Task: estimate the hybrid DFT (HSE06) result for Nb_Hf-N_i in monoclinic hafnium(IV) oxide (charge -1, spin 1/2, about C1 symmetry, nucleus: Nb with 7 O at 2.00 to 2.33 Å and 1 N at 2.10 Å, part of the defect and with the most spin) (remark: transition-metal guests' couplings missed their lab check; this charge is never the stable one; much of the isotropic part may be the PAW potential's error; the PAW potential put a test molecule's isotropic part far off; the orbital term is left out, and may be large).
Answer: A_iso(⁹³Nb) -264 MHz

Q: What does DD-PBE0 on HSE06 geometries give for Nb on Zr's site next to Sc on Zr's site in monoclinic ZrO2 in P21/c (charge -1, spin 1/2, about C1 symmetry, nucleus: Nb with 7 O at 1.96 to 2.31 Å, part of the defect and with the most spin) (remark: transition-metal guests' couplings missed their lab check; much of the isotropic part may be the PAW potential's error; the PAW potential put a test molecule's isotropic part far off; the orbital term is left out, and may be large)?
A: The A_iso(⁹³Nb) is -229 MHz.